DFT results

Task: estimate the rev-vdW-DF2 result for TlGeCl3 (R3c).
Answer: formation energy per atom -1.04 eV/atom